First-principles data

Compound & Symmetry & System & Method & Remark & Isotropic ²⁷Al hyperfine coupling a [MHz] & Axial ²⁷Al hyperfine coupling b (A∥ = a + 2b) [MHz] \\
\hline
wurtzite aluminium nitride & P63mc & Sc–vacancy complex (ScAl–VN), charge -2, spin 1/2, about C1 symmetry, nucleus: Al with 3 N at 1.95 to 1.98 Å, 2.77 Å from the atom with the most spin & PBEsol on HSE06 geometries & the isotropic part lacks core polarization & 306 & 16.0 \\